DFT results

WTiN in P2/m was studied in HISS, where its calculated VBM–CBM gap equals 0.00 eV.
rhombohedral Br6 Cu2 Te1 in #148 was studied in DD-RSH-CAM, where its calculated VBM–CBM gap equals 2.84 eV.